{"formula": "Cu₂SiO₃", "sg": "Cmc2₁, No. 36", "xc": "HSE06", "calculated energy gap [eV]": 2.92}
{"formula": "ordered Hg₀.₇₅Cd₀.₂₅Te", "sg": "P-43m, No. 215", "xc": "HSE06+D3", "calculated energy gap [eV]": 0.44}
{"formula": "Pb₄Sb₃", "sg": "R-3m, No. 166", "xc": "r2SCAN+rVV10", "calculated energy gap [eV]": 0.00}
{"formula": "theta-Al₂O₃", "experiment": "band gap = 7.4 eV (θ)", "xc": "HSE06", "calculated energy gap [eV]": 6.57}
{"formula": "MnTi₃V₈O₂₈", "sg": "R-3, No. 148", "xc": "HSE06", "calculated energy gap [eV]": 3.26}
{"formula": "Mg(IO3)2", "sg": "P21", "xc": "HSE06", "calculated energy gap [eV]": 5.13}
{"formula": "La2Si3O9", "sg": "P63/m", "xc": "DD-RSH-CAM with spin-orbit coupling", "calculated energy gap [eV]": 8.25}
{"formula": "2H-YCuO₂", "experiment": "YCuO2 (phase not stated): optical gap = 3.5 eV", "xc": "HSE06", "calculated energy gap [eV]": 3.96}
{"formula": "KHoO₂", "sg": "R-3m, No. 166", "xc": "an optimally tuned hybrid", "remark": "4f levels left out", "calculated energy gap [eV]": 6.65}
{"formula": "SrCo6O11", "sg": "P63/mmc", "xc": "HSE06", "calculated energy gap [eV]": 1.88}
{"formula": "HfTeSe", "sg": "P21/m", "xc": "HSE06 with spin-orbit coupling", "calculated energy gap [eV]": 0.10}
{"formula": "Na₂PbIn₂O₆", "sg": "C2/m, No. 12", "xc": "HSE06 with spin-orbit coupling", "calculated energy gap [eV]": 2.92}
{"formula": "Zn₂BeO₃", "sg": "Imm2, No. 44", "xc": "DD-RSH-CAM with spin-orbit coupling", "calculated energy gap [eV]": 5.16}
{"formula": "Cd₅In₂Te₈", "sg": "I-4m2, No. 119", "xc": "HSE06", "calculated energy gap [eV]": 1.50}
{"formula": "PbNiF4", "sg": "P21/c", "xc": "HSE06", "calculated energy gap [eV]": 5.45}
{"formula": "ZnInSbTe", "sg": "R3m", "xc": "DD-r2SCANH with spin-orbit coupling", "calculated energy gap [eV]": 0.86}